DFT results

Calculations on a Ge vacancy in the core of the 90° partial dislocation of Shockley type in Ge in Fd$\bar{3}$m, cubic (Burgers vector 1/6⟨112⟩, line along ⟨110⟩, glide plane (111), core structure: glide set, with the double-period reconstruction, one defect per 16.1 Å of line) with HSE06 on r2SCAN geometries (remark: the same calculation in r2SCAN missed its lab check in Si; an electronic state is unsure) yield a segregation energy to the dislocation with E$_F$ at VBM + 0.04 eV, sign chosen so that positive means attraction of 1.71 eV and a segregation energy to the dislocation with E$_F$ at VBM + 0.61 eV, sign chosen so that positive means attraction of 1.44 eV.

Calculations on ABC-type thermal ALD of Mo on Mo(110) (A = Mo(CO)6, B = O2, C = CH3OH) (doses: 10 Pa for 2 s then 100 Pa for 10 s then 100 Pa for 10 s, with 5 s purges) with a mean-field microkinetic model on optB88-vdW//rev-vdW-DF2 (worse than guessing on published processes) (remark: this model missed its lab check; the model has no sink for the precursor's carbon, so any that stays limits growth; saturation is unsure, as dense layers rebuild the surface; self-limited growth, with solid MoO2 favoured) yield a net Mo growth per cycle at 100 °C of 2.9 atoms/nm².

Calculations on Cl trapped at a vacancy in Ta in Im-3m (Cl next to 5 Ta, including the vacancy's formation, Cl taken from HCl with release of H2) with RPBE on rescaled r2SCAN geometries (remark: not checked against measurements) yield a dissolution energy neglecting zero-point vibrations of 2.81 eV and an impurity solution energy after r2SCAN zero-point correction of 2.80 eV.

With PBE0-D3(BJ)/SMD//B3LYP-D4 with no outer waters, we obtain for the aqueous conversion of [Cu(C3H3O4)(H2O)2] (distorted T-shaped, singlet, ligand bound by 1 carboxyl O, protonated at carboxyl O) to [Cu(C3H3O4)(H2O)] (linear, singlet, ligand bound by 1 carboxyl O, protonated at carboxyl O) (balanced by liquid water; ligand, in any protonation state: malonate) (remark: not checked against measurements) a change in standard Gibbs free energy at 25 °C of -4.3 kJ mol⁻¹.

Calculations on antipolar orthorhombic (Pbca) Hf$_{0.5}$Zr$_{0.5}$O$_2$ doped with 6.25 cat.% Al, charge-compensated by oxygen vacancies on 1.56% of the O sites (film constrained in plane to the (111) net of the polar phase, biaxially strained by -1%, own lowest-energy orientation, alloy modeled by one Hf$_{15}$Zr$_{15}$Al$_2$O$_{63}$ SQS) with r2SCAN+rVV10 (remark: not checked against measurements) yield an energy relative to the polar orthorhombic Pca2_1 film of -0.5 meV per formula unit.

With transition-state theory on r2SCAN+rVV10, we obtain for a single O$_2$ molecule on freestanding graphene with a pore formed by removing one six-carbon ring and substituting N for the 6 edge atoms (remark: not checked against measurements; rough, by a factor of ten or more; no tunnelling) a log10(k/s⁻¹) for crossing the permeation barrier, per pore, from the gas at 1 bar and 25 °C of 3.6, a common logarithm of the kinetic prefactor in s⁻¹ for transmission through one opening from gas at 1 bar and 25 °C of 4.3, a log10(k/s⁻¹) for crossing the permeation barrier, per pore, from the gas at 1 bar and 400 °C of 4.6 and a common logarithm of the kinetic prefactor in s⁻¹ for transmission through one opening from gas at 1 bar and 400 °C of 4.9.

With r2SCAN ΔSCF on r2SCAN+rVV10 geometries, we obtain for an O atom (in HO2; bonded to O, and to Zn of the surface; accepting an H bond from O) of reacted H2O2 (split into HO2 (on Zn) and H (on O)) on bare amorphous InGaZnO4 (coverage 0.86 per nm²) (remark: not checked against measurements; one small patch, and a learned potential made the glass; other products may be lower) an initial-state part of the O 1s shift (relative to O bonded to H and O in gaseous H2O2) of 0.17 eV.

With r2SCAN-D4//ωB97X-D3(BJ), we obtain for gaseous AlF(NH2)2 (name: diamidofluoroaluminium) (remark: not checked against measurements) an adiabatic ionisation potential (AIP) of 9.19 eV.